monoclinic IrInO4 (P2/c, no. 13), neutral indium antisite on the iridium site, simulation box of 24 atoms | r2SCAN | density of states within about 0.4 eV of the Fermi energy 0.556 states/eV per atom
monoclinic Co2Cu3NiAl6 (Pm, no. 6) | vdW-DF-C09 | density of states within about 0.4 eV of the Fermi energy 0.379 states/eV per atom
monoclinic Sc2GaAlN4 (Cm, no. 8), substitutional zinc impurity at the aluminum site, 1/4 substitution | HSE06 | computed widest gap in the density of states around EF 2.949 eV | computed electronic gap between occupied and empty levels 0.000 eV
α-Ga4GeO8 (C2/m, no. 12), substitutional selenium impurity at the oxygen site (next to 1 Ga and 2 Ge), 1/24 substitution | HSE06 | a-axis length 12.18 Å | b-axis lattice constant 3.028 Å | lattice parameter c 9.569 Å | doped-site bond distance d_avg, averaged over the 3 nearest neighbours 2.388 Å | relative change in mean atomic volume 2.084 %
Fe4GaAl5 (P4/mmm), (110) surface, 6.2 Å film | r2SCAN (remark: doubtful) | WF 4.45 eV
rhombohedral Ti2GaN(11-20) surface (R3m, no. 160), t_film = 4.4 Å | BEEF-vdW | WF 3.75 eV
orthorhombic Ca2HfO4(100) surface (Pbam, no. 55), t_film = 11.4 Å | vdW-DF-C09 | conduction band minimum below the vacuum level 2.94 eV
Mg13Mn (C2/m), (110) surface, 14.2 Å film | HSE06 (remark: not the ground state) | density of states within about 0.2 eV of the Fermi energy 0.358 states/eV per atom | maximum local spin moment 4.208 μB
monoclinic Cd3ZnSe3Te (Cm, no. 8) | PET-OMat-S (machine-learned potential) | formation energy -0.58 eV atom⁻¹
tetragonal Ti2TaNi2Al5(101) surface (P4/mbm, no. 127), t_film = 7.1 Å | AM05 (remark: doubtful: it includes the strain energy of another functional's geometry) | surface formation energy 2.52 J/m2
monoclinic La6CO5 (C2/m, no. 12), neutral interstitial hydrogen atom, simulation box of 36 atoms | r2SCAN | maximum host-atom displacement 0.173 Å
monoclinic Pb2HgSnTe2Se2 (P2/m, no. 10) | PBEsol | formation energy -0.32 eV atom⁻¹
orthorhombic Hf2ZrIrAu2Al3(010) surface (Amm2, no. 38), t_film = 11.6 Å | MACE-MPA-0 (machine-learned potential) | surface formation energy 1.73 J/m2
tetragonal LaPtAuAl2 (P4/nmm, no. 129) | PBEsol | formation energy -0.94 eV atom⁻¹
rhombohedral Ta3W2Mo3 (R-3m, no. 166) | r2SCAN | a-axis length 9.069 Å | lattice parameter c 5.534 Å
triclinic LaPd8In2(010) surface (P-1, no. 2), t_film = 12.3 Å | HSE06 | WF 4.50 eV
hexagonal Zn3S2Te (P63mc, no. 186) | Stillinger-Weber (force field) | softest optical mode frequency at q = 0 (negative if unstable) 35.63 cm-1
rhombohedral FeCo4Ni3(11-20) surface (R3m, no. 160), t_film = 6.1 Å | GAM | WF 4.17 eV
monoclinic HfLi2Au2Hg (Cm, no. 8) | HSE06 | atomic volume 17.9 Å^3/atom
Mg2AgInS4 (Cm), neutral S vacancy (next to 1 Ag, 2 In and 1 Mg), 32-atom cell, from the pure elements | r2SCAN+D3(BJ)-ATM (remark: doubtful: it includes the strain energy of another functional's geometry) | formation enthalpy 2.98 eV
orthorhombic MgPb2SSe2 (Imm2, no. 44) | r2SCAN | formation energy -0.91 eV atom⁻¹
hexagonal LaInAl(11-20) surface (P-6m2, no. 187), t_film = 11.9 Å | PET-OMat-S (machine-learned potential) | surface formation energy 0.87 J/m2
trigonal SnZnSSe (P3m1, no. 156) | rVV10 | me* 0.13 m_0
Sc3Hf2Sb3 (P63/mcm), Bi substituting for Sb, 1 in 12 | mBEEF | density of states within about 0.4 eV of the Fermi energy 0.618 states/eV per atom